{"formula": "4H-silicon carbide", "case": "Pt interstitial (Pt_i), 4H polytype, charge +2", "xc": "r2SCAN", "q_Bader(C) for one atom 1.8 Å from the defect center [e]": -1.39, "average Bader charge of 2 C atoms 2.1 Å from the defect center [e]": -2.45, "average Bader charge of 2 Si atoms 2.2 Å from the defect center [e]": 2.62, "Si QTAIM charge (single atom, 2.5 Å from the defect centre, lower-valued of 2 site types there) [e]": 2.69, "Bader charge on a single Si atom at 2.5 Å from the defect centre, the higher of 2 distinct values there [e]": 2.75, "average Bader charge of 2 Si atoms 2.8 Å from the defect center [e]": 2.72}
{"formula": "o-HfO2 (Pca2₁, polar) with 3.12% of O sites vacant and uncompensated", "case": "(001) film at +2% biaxial strain, Hf32O62 cell, uniform polarization reversal with the polar and spacer layers swapping roles", "xc": "HSE06 on r2SCAN+rVV10 geometries", "computed energy band gap (at the transition state) [eV]": 2.1}
{"formula": "theta-aluminum oxide", "case": "Ga atom occupying an Al lattice site neighboring a Mg atom occupying an Al lattice site (Ga_Al–Mg_Al), charge 0, spin 1/2, on the Al site with 4 O at a mean 1.77 Å and the Al site with 6 O at a mean 1.93 Å, about C1 symmetry, nucleus: O with 3 Al at 1.77 to 1.87 Å, 2.65 Å from the atom with the most spin", "xc": "PBEsol on HSE06 geometries", "remark": "HSE06, which gave the structure, may spread the hole too far", "¹⁷O A_iso [MHz]": -5.81, "electron–nuclear dipolar coupling constant T for ¹⁷O (A∥ = A_iso + 2T) [MHz]": -10.2, "oxygen-17 quadrupole coupling constant (QCC) [MHz]": 3.06, "N↑ − N↓ in the atom's Voronoi cell [electrons]": 0.063}
{"formula": "gaseous Hf(NH2)2(NMe2)2", "case": "name: diamidobis(dimethylamido)hafnium", "xc": "G0W0@ωB97X-D3(BJ)//ωB97X-D3(BJ)", "remark": "not checked against measurements", "E_B of occupied level 13 (numbered from the HOMO, degenerate levels grouped) [eV]": 15.7, "E_B of occupied level 14 (numbered from the HOMO, degenerate levels grouped) [eV]": 19.7, "E_B of occupied level 15 (numbered from the HOMO, degenerate levels grouped) [eV]": 22.7, "E_B of occupied level 16 (numbered from the HOMO, degenerate levels grouped) [eV]": 25.1, "E_B of occupied level 17 (numbered from the HOMO, degenerate levels grouped) [eV]": 26.9, "E_B of occupied level 18 (numbered from the HOMO, degenerate levels grouped) [eV]": 39.4}
{"formula": "one substitutional I at a first-layer Si site on Mo/Si-terminated MoSi2(110) in its tetragonal form", "case": "I relaxes off the site", "xc": "rev-vdW-DF2", "remark": "this method missed its lab check on pure metals", "E_f(I_Si) vs. HI(g) − 0.5 H2(g) and solid Si [eV]": -0.92, "energy change on moving the impurity to this site from an equivalent site 4.5 Å below the surface [eV]": -5.18}
{"formula": "clean AlN(000-1) with a 2×2 Al-adatom reconstruction", "case": "reaction PH3(g) → PH2* + H* (dissociative adsorption; PH2 goes to the Al adatom and H to the N rest atom) at an adatom and the nearest rest atom (bare Al and bare N), 1.00 nm² cell", "xc": "rev-vdW-DF2//r2SCAN+rVV10", "remark": "not checked against measurements", "pre-reaction adsorption energy, negative when bound [eV]": -1.05, "overall reaction energy, from the separated reactants to the product [eV]": -2.81}
{"formula": "one C atom on free-standing graphene with a divacancy", "case": "where it lands", "xc": "RPBE-D3(0) on r2SCAN+rVV10 geometries", "remark": "bonds of the sheet break open", "total spin moment M_s [Bohr magnetons]": 1.83}
{"formula": "α-cristobalite SiO2(101) with a surface NH2 density of 4.9 nm⁻²", "case": "band of the Si-N stretch of NH2 bonded to Si (3 modes per cell) at the reacting site before the step N-H* + Hf(NEtMe)4 → N-Hf(NEtMe)3* + HNEtMe, 1.6 nm² cell", "xc": "PBEsol", "remark": "one of several forms of this termination", "average length of the stretching bonds [angstrom]": 1.718}